Computed values

[r2SCAN+rVV10] Rb2MoSe4 [Pnma, orthorhombic]: magnetic moment = 0.00 μB per atom
[G₀W₀@r2SCAN] SbTeS2 [P1, triclinic]: computed band gap by G0W0 = 1.22 eV